First-principles data

r²SCAN+U predicts that V2FeMgO8 (P-1, No. 2) has a G-modulus of 51 GPa and a Young's modulus E of 126 GPa.

r²SCAN+rVV10 predicts that selenium trioxide (R-3c, No. 167) has a G-modulus of 150 GPa and a Young's modulus E of 337 GPa.